Calculated properties

DFT-PBE predicts that V12AsP6 (space group P-6) has a unit cell dimension a of 9.376 angstrom and a unit cell dimension c of 3.234 angstrom.

PET-OMat-S (machine-learned potential) predicts that cubic LiRh<sub>2</sub>As (space group Fm-3m) (at 3 gigapascals) has a mean atomic volume of 12.8 Å³/atom.